## a-SiC:H with 42 at.% H (modeled as Si40C44H60), reaction Si-C + HBr → Si-Br + H-C of one molecule with one Si-C bond, single 1.88 Å Si–C bond, a low-TS choice, attacked Si linked to 3 C and 1 Si, leaving C linked to 2 H and 2 Si at angles of 111°, 111° and 112° to the bond
r2SCAN on r2SCAN+rVV10 geometries results
remark: barely checked against measurements; the glass is a bond-switching model; probably about 0.2 eV too low, to judge by coupled cluster on molecules
transition-state energy (relative to the free gas and the empty glass): 0.89 eV
activation barrier (from the molecule's lowest state beside the bond): 0.84 eV

## a-TiSi2O6, reaction Si-O + H2O → Si-OH + H-O of one molecule with one Si-O bond, attack on Si bonded to 4 O, cleaving one typical 1.61 Å bond to O that bridges 2 Si at 155°
PBE0-D3(BJ) on r2SCAN+rVV10 geometries results
remark: barely checked against measurements; a learned potential made the glass; other bonds change too; probably about 0.2 eV too low, to judge by coupled cluster on molecules; the search is unsure in glasses with a metal
transition-state energy (relative to the free gas and the empty glass): 1.28 eV